With r2SCAN+U, we obtain for Sr₆BiFe(BO₃)₆ (R3̄, no. 148) (calculated at 300 K) a lattice thermal conductivity within one 100 nm grain (a) of 1.1 W/(m K), a lattice thermal conductivity within one 100 nm grain (b) of 1.1 W/(m K) and a lattice thermal conductivity within one 100 nm grain (c) of 1.4 W/(m K).
With r²SCAN, we obtain for YbVO4 (I41/amd) (at 300 K) a frequency below which heat is carried (50%) of 65 cm-1 and a frequency below which heat is carried (90%) of 230 cm-1.
Calculations on CoAuS₂ (R3̄m, no. 166) with r²SCAN yield a vibrational free energy (50 K) of 47 meV/atom, a vibrational free energy (100 K) of 43 meV/atom, a vibrational free energy (200 K) of 28 meV/atom, a vibrational free energy (298 K) of 4 meV/atom, a vibrational free energy (600 K) of -110 meV/atom and a vibrational free energy (1000 K) of -318 meV/atom.
Calculations on ZnCrTeO₆ (P3̄1c, no. 163) with r²SCAN yield a rms displacement at 298 K (Zn, c) of 0.089 Å, a rms displacement at 298 K (Zn, perpendicular to c) of 0.091 Å, a rms displacement at 298 K (Cr, c) of 0.074 Å, a rms displacement at 298 K (Cr, perpendicular to c) of 0.059 Å, a rms displacement at 298 K (Te, c) of 0.066 Å and a rms displacement at 298 K (Te, perpendicular to c) of 0.056 Å.
With r²SCAN, we obtain for AuCu3-type YPd₃ a plasma energy of 4.7 eV, a root mean square Fermi speed of 0.74 ×10⁶ m/s, a coupling weighted logarithmic mean phonon energy of 14 meV, a coupling weighted root mean square phonon energy of 16 meV, a lambda times mean square phonon energy of 28 meV² and a phonon energy below which half of lambda lies of 14 meV.
With r2SCAN+U+rVV10, we obtain for O1-NiO2 (P-3m1) (at 600 K) a median speed (heat carriers along the worst direction) of 1.5 km/s and a median lifetime (heat carriers along the worst direction) of 18 ps.
With r2SCAN + spin-orbit coupling, we obtain for holes in perovskite BaZrS3 (Pnma) (remark: The undoped crystal's own electrons and holes change the coefficient by 10 μV/K or more up to 10¹⁸ per cm³ at 900 K, and the second set's often at heavier doping and lower temperature too. Those values hang on the gap, and on giving electrons and holes the same relaxation time. r2SCAN usually makes a gap too narrow. HSE06 gives these bands a gap of 1.75 eV) a Seebeck coefficient at 600 K (doping 1e+18 per cm³) of 762 μV/K, a Seebeck coefficient at 600 K (doping 1e+19 per cm³) of 564 μV/K, a Seebeck coefficient at 600 K (doping 1e+20 per cm³) of 368 μV/K and a Seebeck coefficient at 600 K (doping 1e+21 per cm³) of 182 μV/K.
With r²SCAN, we obtain for tetragonal ruthenium sesquisilicide a strongest infrared line of 454 cm-1, a strongest infrared line's intensity of 1609 km/mol, a total infrared intensity of 7463 km/mol and a highest polar longitudinal frequency of 527 cm-1.